{"formula": "interstitial Pt in a-SiN:H with 20 at.% H", "case": "q = 0 e, averaged over the simulation cells", "xc": "r2SCAN meta-GGA", "remark": "the glass is a bond-switching model", "Q_Bader(Pt) at the initial minimum of the migration path [e]": -0.83, "total magnetic moment in the initial state of migration [Bohr magnetons]": 0.0, "dNN(Pt) in the initial state of migration [Å]": 1.69, "lattice strain energy of the amorphous network before the migration jump [eV]": 3.35}
{"formula": "hydroxylated α-cristobalite SiO2(101) with 4.9 single silanols per nm²", "case": "reaction O-AlEt2* + O3 → O-AlEt(CH2CH2-OOOH)* (oxidant's insertion; following O-H* + AlEt3 → O-AlEt2* + C2H6; the grafted Al is bonded to one O and one OH of the surface), in-plane supercell area 1.63 nm²", "xc": "r2SCAN+rVV10", "ZPE(TS) − ZPE(separated reactants) [eV]": -0.11, "ZPE contribution to the overall reaction energy, from the separated reactants to the product [eV]": 0.14}
{"formula": "porous carbon-doped oxide (SiCOH) with a methyl-to-silicon ratio of 2:3 (Si27C18O45H54 supercell)", "case": "reaction Si-CH3 + H2S → Si-SH + CH4 of one molecule with one Si-CH3 bond, at one 1.84 Å bond picked as typical, with the attacked Si bonded to O at 1.62, O at 1.62, O at 1.64 and C at 1.84 Å, and the leaving C to H at 1.09, H at 1.09, H at 1.09 and Si at 1.84 Å at angles of 111°, 111° and 111° to the bond", "xc": "PBE0-D3(BJ) on r2SCAN+rVV10 geometries", "remark": "the glass is a bond-switching model", "computed E_LUMO − E_HOMO at Γ for the starting cell without the molecule [eV]": 7.77, "computed supercell band gap at Γ with the unreacted molecule nearby [eV]": 6.43, "computed electronic gap of the cell at k = 0 in the transition state (TS) [eV]": 5.75, "computed Γ-point band gap of the product supercell [eV]": 6.62}
{"formula": "reactant complex of the gas-phase protolysis W((CH3)3CN)2(N(CH3)2)2 + CH3OH → W((CH3)3CN)2(N(CH3)2)(CH3O) + HN(CH3)2", "case": "multiplicity = 1", "xc": "ωB97X-D3(BJ)", "hydrogen–nitrogen distance for the bond that the reaction forms [Å]": 2.04, "hydrogen-nitrogen bond order from Mayer analysis for the bond that the reaction forms": 0.04}
{"formula": "FeSi-type RuSi", "case": "manganese interstitial", "xc": "DD-RSH-CAM", "shortest Mn–Si bond length, q = +2 [Å]": 2.18, "shortest Mn–Si bond length, q = +1 [Å]": 2.18, "shortest Mn–Si bond length, q = 0 [Å]": 2.18, "shortest Mn–Si bond length, q = -1 [Å]": 2.19}
{"formula": "NTa2", "sg": "P-3m1, no. 164", "case": "substrate-free layer, 1.24 nm thick, parallel to the (10-10) plane, 14 atomic layers, symmetric Ta termination, as-cut d12 = 0.89 Å to the subsurface Ta layer", "xc": "RPBE on rescaled r2SCAN geometries", "remark": "functionals differ widely on its moments", "DOS at EF [states/(eV atom)]": 0.787}
{"formula": "amorphous In-Ga-Zn-O (In:Ga:Zn = 4:1:1)", "case": "O atom (neighbours Ga at 1.82 Å (which has 4 O), In at 2.10 Å (4 O), In at 2.14 Å (5 O); 2.39 Å from the defect) at an O vacancy (charge 0; the missing O was bonded to 2 In and 1 Ga; nearest metals Ga at 1.6 Å, In at 1.8 Å, In at 2.5 Å, In at 3.3 Å and In at 3.5 Å), 1 eV smearing, energy calibration from the experimental ZnO peak position", "xc": "LAK with a full core hole on r2SCAN geometries", "remark": "such values missed their lab check; a learned potential made the glass", "rising-edge energy at 0.25 Mb in the O K-edge absorption spectrum [eV]": 531.61, "absorption-weighted mean photon energy ⟨E⟩ at the O K edge from 528 to 548 eV [eV]": 538.44, "E_peak (O K-edge XAS, peak 1 of 3) [eV]": 534.3, "E_peak (O K-edge XAS, 2nd of 3 peaks) [eV]": 537.4, "oxygen K-edge NEXAFS peak position (3rd peak out of 3) [eV]": 545.5}
{"formula": "Si", "sg": "Fd-3m", "case": "interstitial As at the Frank partial of interstitial type, Burgers vector 1/3⟨111⟩, line along ⟨110⟩, fault plane (111), core structure: 5/7 ring, with every atom fourfold, one defect per 15.4 Å of line", "xc": "dielectric-dependent r2SCAN hybrid on r2SCAN geometries", "remark": "the same calculation in r2SCAN missed its lab check", "binding energy to the dislocation (positive = attractive) for a mid-gap Fermi level, charge state +1 at the core and 0 in the bulk [eV]": 2.80}
{"formula": "NbSi2", "sg": "P6222, no. 180", "case": "platinum diffusion by exchange with a vacancy, substitutional on the Nb site, paired with V_Nb", "xc": "optB86b-vdW on r2SCAN geometries", "remark": "not checked against measurements", "solute–vacancy binding energy (positive = attractive) [eV]": 0.36}
{"formula": "bare Mo(110) slab", "case": "C atom (bonded to 3 H and N; one of 2 alike) of intact adsorbed SiH3(NMe2), areal coverage of 0.89 per square nanometer", "xc": "RPBE ΔSCF on r2SCAN+rVV10 geometries", "remark": "its lab check passed, but had no case like this; at best metastable, as a reacted form is lower", "binding energy of the C 1s photoemission line (zero at the Fermi level, calibrated using one measured line) [eV]": 285.48}
{"formula": "the aqueous oxidation of the Si-Si bond of SiF3-SiH3 (a cluster model of silicon) by H2O2 with NH3", "case": "3 further explicit waters, etchant at 1 mol/L, its parts already together, multistep oxidation", "xc": "ωB97M-V/SMD//B3LYP-D4", "remark": "this method missed its lab check", "free energy of the pre-reaction complex with respect to the isolated reactants at 25 °C [kJ mol⁻¹]": 27.8, "Gibbs free energy change at 25 °C from the separated reactants to transition state 1 (Si-O bond-forming step) [kJ mol⁻¹]": 33.1, "relative free energy ΔG of the adduct IM1 at 25 °C (separated reactants taken as zero) [kJ mol⁻¹]": 29.7, "Gibbs free energy change from the separated reactants to the second intermediate, an adduct, at 25 °C [kJ mol⁻¹]": -20.2, "TS3 ΔG relative to infinitely separated reactants, Si-O bond formation, Si-Si bond cleavage, O-O bond cleavage and H transfer, 25 °C [kJ mol⁻¹]": 17.5, "Gibbs free energy of the product complex relative to the separated reactants at 25 °C [kJ mol⁻¹]": -575.6}
{"formula": "aqueous conversion of [Ce(C2H3O2)2(H2O)6]²⁺ (bicapped square antiprismatic, singlet, ligand bound by 4 carboxyl O) to [Ce(C2H3O2)2(H2O)7]²⁺ (capped square antiprismatic, singlet, ligand bound by 2 carboxyl O)", "case": "balanced by liquid water; ligand, in any protonation state: acetate", "xc": "r2SCAN-D4/SMD//B3LYP-D4 with no outer waters", "remark": "not checked against measurements", "change in standard Gibbs free energy at 25 °C [kJ mol⁻¹]": 18.0}
{"formula": "(100) surface of LiF", "case": "ligand transfer F* + CH3COCl → Cl* + CH3COF, which hands Cl to a top Li atom (originally bonded to 5 F), 1.18 nm² slab cell", "xc": "rev-vdW-DF2//r2SCAN+rVV10", "remark": "r2SCAN+rVV10 missed its lab check on barriers; a lower path may exist; the saddle may be that of another motion", "E(TS) − E(adsorbed state) [eV]": 1.23, "saddle-point energy relative to the separated reactants [eV]": 0.93, "reverse activation barrier relative to the adsorbed products [eV]": 1.08, "max_(i<j) (Ej − Ei) along the reaction path, including desorption [eV]": 1.23}
{"formula": "the reaction RuO(CH2CHCHCH2)* → Ru(CH2CHCHCH2)* + O* on Ru(10-15) precovered with 8.9 O per nm²", "case": "1.35 nm² cell", "xc": "r2SCAN+rVV10//rev-vdW-DF2", "remark": "this method puts whole depositions too far uphill; the layer rearranges into a higher form than its reference, and a lower one may exist; the search may have missed a lower arrangement of the layer", "ΔEr (each adsorbed species calculated separately) [eV]": -0.01}
{"formula": "the reaction 7 CoSi(s) + Co(iPr-amd)2(g) → 4 Co2Si(s) + Si3N4(s) + 15/2 C(s) + 17/2 CH4(g)", "case": "iPr-amd: N,N'-diisopropylacetamidinate", "xc": "optB88-vdW//rev-vdW-DF2", "remark": "this method missed its lab check, putting depositions too far uphill", "reaction energy (electronic) [eV]": -10.81, "free energy change of the reaction at 200 °C, 1 bar of each gas [eV]": -15.92, "free energy change of the reaction at 300 °C, 1 bar of each gas [eV]": -16.83, "free energy change of the reaction at 400 °C, 1 bar of each gas [eV]": -17.72}
{"formula": "the aqueous cleavage of the Al-O bond of Al(OH)2(H2O)-OSi(OH)3 (a cluster model of a silicate of Al) by H3PO4", "case": "3 further explicit waters, etchant at 1 mol/L, a path on which the metal first binds the new group", "xc": "ωB97M-V/SMD//B3LYP-D4", "remark": "this method missed its lab check; includes the metal's uptake of water; the metal may hold too few waters; forms with a further bridge, which can be much lower, were left out", "free energy of the pre-reaction complex with respect to the isolated reactants at 25 °C [kJ mol⁻¹]": -21.1, "Gibbs energy change at 25 °C from the separated reactants to the first intermediate (bond uncleaved, metal bearing a new group other than water) [kJ mol⁻¹]": -12.3, "ΔG(separated reactants → Int2) at 25 °C, with the bond still intact and a new ligand other than water on the metal [kJ mol⁻¹]": -52.7, "relative free energy of TS3 (2 H transfers, 25 °C, isolated reactants = 0) [kJ mol⁻¹]": -15.6}
{"formula": "bare Co(0001) slab", "case": "O atom (bonded to C, and to Co of the surface; one of 2 alike) of intact adsorbed tricarbonyl(1,3-cyclohexadiene)ruthenium, areal coverage of 1.19 per square nanometer", "xc": "RPBE ΔSCF on r2SCAN+rVV10 geometries", "remark": "not checked against measurements", "core-level O 1s binding-energy shift (relative to O bonded to C in gaseous Ru(chd)(CO)3, after adding the adsorbate-free surface's work function) [eV]": -3.41}
{"formula": "elementary step CH3CHCHC* → CH2CHCHC* + H* on Si-terminated MoSi2(10-11) (hexagonal phase)", "xc": "r2SCAN+rVV10//rev-vdW-DF2", "remark": "not checked against measurements", "ΔEr (each adsorbed species calculated separately) [eV]": -0.04}
{"formula": "surface reaction I2_ads → 2 I_ads at the Al/Rh-terminated (110) surface of RhAl", "xc": "harmonic transition-state theory on r2SCAN+rVV10//rev-vdW-DF2", "remark": "the same calculation in rev-vdW-DF2 missed its lab check on barriers; no saddle, as the path falls straight to the products; a reactant or product has no intact minimum", "300 °C reverse rate constant per site at unit coverages, log10(k/s⁻¹)": -12.1}
{"formula": "CSi", "sg": "P63mc, no. 186", "case": "oxygen interstitial at an a-type edge dislocation threading along [0001], 4H polytype, b = 1/3⟨11-20⟩, line direction [0001], slip plane (1-100), lowest-energy core found, defect spacing 10.1 Å along the line", "xc": "r2SCAN meta-GGA", "dNN(O) at the dislocation core, q = +1 [Å]": 1.76, "Löwdin charge on O at the dislocation core in charge state +1 [e]": -0.72, "distance of the lowest-energy site from the dislocation core centre, charge state +1 [Å]": 2.2, "Voronoi excess volume, before segregation, of its most favourable core site at charge +1 [%]": 7.1}
{"formula": "amorphous-phase Ta2O5", "case": "one triplet O2 molecule, at one cell's bottleneck, in a ring of 6 Ta and 6 O atoms, centred 1.8 Å from the nearest atom of the undisturbed glass, closest contact O to O 2.25 Å", "xc": "rev-vdW-DF2 on r2SCAN+rVV10 geometries", "remark": "not checked against measurements; a learned potential made the glass; bonds of the glass change; the search can miss sites where the gas takes an electron or reacts; the barrier is only a lower bound for its path; one of the path's saddles is unconfirmed, so the barrier may be too low; a lower path may be missing", "permeation barrier (highest point on the lowest-barrier path through the glass, relative to the free gas) [eV]": 3.23, "migration energy Em (deepest site to the peak of the lowest-barrier path across the glass) [eV]": 2.65}
{"formula": "gaseous RhCp(CO)(OH2)", "case": "name: aqua(carbonyl)(cyclopentadienyl)rhodium", "xc": "binary-encounter-Bethe (BEB) theory on G0W0 levels//ωB97X-D3(BJ)", "remark": "not checked against measurements", "total electron ionization (EI) cross-section maximum [Å²]": 26.1, "E(σ_max) for electron-impact ionization [eV]": 75}
{"formula": "gaseous NbPhF4", "case": "name: tetrafluoro(phenyl)niobium", "xc": "binary-encounter-Bethe (BEB) theory on G0W0 levels//ωB97X-D3(BJ)", "remark": "not checked against measurements", "total EI cross section (10 eV) [Å²]": 0.0431, "total EI cross section (12 eV) [Å²]": 0.689, "total EI cross section (15 eV) [Å²]": 2.12, "total EI cross section (20 eV) [Å²]": 6.26, "total EI cross section (30 eV) [Å²]": 13.1, "total EI cross section (50 eV) [Å²]": 19.4}
{"formula": "tetragonal BaTiO3", "sg": "P4mm", "case": "Au on Ba's site", "xc": "DD-RSH-CAM", "remark": "the perfect host is probably unstable at 0 K; a further charge may be stable; this method missed its lab check", "maximum stable charge state [e]": 1, "lowest stable net charge [e]": -1}